DFT results

compound & symmetry & functional & electron effective mass [electron masses] \\
\hline
orthorhombic Br3 Fr2 Li1 & #63 & r²SCAN+rVV10 & 0.33 \\
monoclinic Ac1 Cl8 Na2 Np1 & #10 & r²SCAN+rVV10 & 13.00 \\
CsAtO3 & R3m & r2SCAN meta-GGA & 0.50 \\
tetragonal Ho1 N5 Y4 & #139 & r2SCAN meta-GGA & 0.22 \\
orthorhombic Ag1 S3 Sn1 Y1 & #62 & r2SCAN meta-GGA & 0.76 \\
monoclinic Hf1 Ni2 Sn2 Zr1 & #6 & r2SCAN meta-GGA & 0.59 \\
hexagonal Br3 Fr1 Mn1 & #194 & r²SCAN+U+rVV10 & 1.90 \\
triclinic Ba1 Gd1 Nb1 O6 Sr1 & #2 & r2SCAN meta-GGA & 0.87 \\
monoclinic Mg3 Nb2 O8 & #12 & r2SCAN meta-GGA & 4.30 \\
rhombohedral Cl6 Na2 Pb1 Tl1 & #146 & r²SCAN+rVV10 & 9.80 \\
monoclinic B1 Na1 Ra1 S3 & #12 & r2SCAN meta-GGA & 1.40 \\
rhombohedral Cs1 Ho1 S2 & #166 & r²SCAN+rVV10 & 0.46 \\
monoclinic Hf3 Rb4 S14 & #15 & r²SCAN+rVV10 & 1.60 \\
monoclinic Ge1 La2 Ni1 O6 & #12 & r²SCAN+U & 2.40 \\
monoclinic C15H16Cl4S2Sn & #15 & r²SCAN+rVV10 & 1.20 \\
monoclinic Ba2 O6 Rb3 Ru1 & #12 & r2SCAN meta-GGA & 7.90 \\